{"formula": "SiPN3", "sg": "Cc, No. 9", "xc": "r2SCAN", "shear modulus G [GPa]": 117, "modulus of elasticity [GPa]": 277}
{"formula": "Sc2Ge2S5", "sg": "P-3m1, No. 164", "xc": "HSE06", "calculated bandgap energy [eV]": 1.30}
{"formula": "CsRb2VSe3S", "sg": "Pnma, No. 62", "xc": "r2SCAN+rVV10", "modulus of elasticity [GPa]": 26}
{"formula": "Zn11Ni9Al2O22(OH)2", "sg": "C2/m, No. 12", "xc": "r2SCAN+U", "magnetic moment [μB/atom]": 0.00}
{"formula": "LiScO2 (lithium scandium oxide)", "sg": "I41/amd, No. 141", "xc": "HSE06", "volume per atom [Å³/atom]": 10.1}
{"formula": "Na2SrC3", "sg": "I4/mmm, No. 139", "xc": "r2SCAN", "E_f [eV/atom]": 0.09}
{"formula": "CsSc3O5", "sg": "R32, No. 155", "xc": "r2SCAN", "volume per atom [Å³/atom]": 14.2}
{"formula": "GdLuSiO5", "sg": "P21/c, No. 14", "xc": "r2SCAN", "crystal density [g cm⁻³]": 7.34, "energy above the lowest-energy combination of other phases [meV atom⁻¹]": 8, "energy of cohesion [eV/atom]": 6.99}